When lanthanum copper oxyselenide (LaCuOSe) in P4/nmm, tetragonal is calculated with r2SCAN, the electronic permittivity by r2SCAN is 7.14.
We ran r2SCAN on the (1 1 2) La3Pd4Ga4 surface in Immm, orthorhombic and found that its surface energy is 1.06 J/m2.
We ran r2SCAN on NaCaPt2Ge in Cc, monoclinic and found that its density is 8.56 g/cm³, its energy above competing phases is -20 meV/atom, its cohesive energy is 4.48 eV/atom and its states at Fermi level is 0.22 per eV per atom.
When Ba12TiRu3O28 in P1, triclinic is calculated with HSE06, the computed least direct gap is 0.39 eV.
We ran r2SCAN+rVV10, against HSE06's band edges on F in an interstitial position in Ag2HgSnTeS3 in Cm, monoclinic and found that its defect's donor level, below the conduction-band bottom is 0.55 eV, its defect's acceptor level, above the valence-band top is 0.11 eV and its defect's deepest level, from the nearer band edge is 0.11 eV.
When YZrSn in I4/mmm, tetragonal is calculated with r2SCAN, the largest atomic moment is 0.67 μB, the magnetisation is 0.22 T, the size of the spin polarisation at Fermi level is 12 % and the lead of parallel spins over the best other order is 34 meV per magnetic atom.
We ran PBE0 on Sr4CdO5 in I4/m, tetragonal and found that its computed band gap is 4.42 eV.
When FeCo4Ga in P3m1 is calculated with r2SCAN, the formation energy is -0.13 eV/atom.